Computed values

C$_{14}$H$_8$N$_2$ (space group P2$_1$), under an applied pressure of 1.5 GPa by HSE06+D3(BJ) (remark: doubtful: the cell isn't fully relaxed) -> theoretical smallest direct gap 3.398 eV, hole mass (harmonic mean over directions) 2.134 m_e